DFT (PBE) predicts that a (11-20) film of Ti (about 7 Å thick) has an electron work function of 3.2 eV.
optB86b-vdW gives a sheet of AsPTe3 (C2/m) (2-layer-thick film) a me* of 0.08 m₀.
DFT (r2SCAN) predicts that the (110) surface of tetragonal SiS2 (I-42d) (9.5 Å film) has an ionization potential (IP) of 7.0 eV.
PBE+D3(BJ) predicts that a sheet of ordered Hf0.5Ti0.5SSe (Cm) (2-layer-thick film) has an avg. NN distance rNN of 2.493 Å, a distance between the outermost atomic planes of 9.081 Å and a mean interlayer distance of 5.879 Å.
DFT (PBE) gives a (100) film of IrCoGeSi (~14 Å thick, indexed on the ordered crystal's axes, outermost Ge replaced by Ta) a near-Fermi-level density of states (DOS, window half-width ≈ 0.2 eV) of 0.458 states/eV per atom.
PBE+D4 predicts that ordered BiSbSe1.5Te1.5 (Pm) has a K0 of 39 GPa.
DFT (PBEsol) gives a (11-20)-oriented surface of HfNb2VC4 (R3m) (4.7 Å thick film) (remark: doubtful: it includes the strain energy of another functional's geometry) a surface energy σ of 3.6 J/m2.
DFT (PBEsol) gives a (100)-oriented surface of ordered PbS0.5Se0.5 (Pmn2_1) (6.4 Å thick film) an avg. NN distance rNN of 2.688 Å, a separation of the film's two opposite outermost atomic planes of 4.171 Å and a minimum interatomic distance of 2.513 Å.
r2SCAN+rVV10 gives a sheet of ordered Hf0.75Zr0.25Se2 (P2/m) (2-layer-thick film) an ionization potential (IP) of 5.8 eV.
PET-OMAD-S (machine-learned potential) predicts that a (010)-oriented surface of GeSi2N4 (P2_1/m) (4.4 Å thick film) has a surface energy σ of 2.7 J/m2.
DFT (PBEsol) predicts that AlCo (P-6m2) has a cell parameter a of 2.704 Å, a lattice parameter c of 3.755 Å, a ρ_calc of 5.999 g/cm^3, an avg. NN distance rNN of 2.442 Å and a minimum interatomic distance of 2.442 Å. Experiment gives AlCo (B2, Pm-3m) a density of 6.14 g/cm³ (from lattice parameters).
AM05 predicts that a neutral Si vacancy (next to 4 Si) in Si2C (Imm2) (30-atom cell) has a near-Fermi-level density of states (DOS, window half-width ≈ 0.4 eV) of 0.104 states/eV per atom.
PBEsol+D3(BJ) gives a (110)-oriented surface of ZnSe (6.1 Å thick film) an ionization potential (IP) of 5.8 eV. In experiments on it, the ionisation energy is 6.82 eV ((110) face, photothreshold).
DFT (LDA) gives ordered In0.5Ga0.25Al0.25Sb0.5As0.5 (Pmm2) an atomic volume of 28 Å³/atom.
rVV10 predicts that a neutral nickel vacancy defect (Vac_Ni) in NiGaS2Br2 (Pmm2) (24 atoms per supercell) has an average outward displacement of the defect's nearest neighbors of 0.182 Å and a maximum host-atom displacement of 0.461 Å.
DFT (PBE) gives a (110)-oriented surface of LiGaO2 (P4/mmm) (4.2 Å thick film) a surface energy σ of 0.2 J/m2.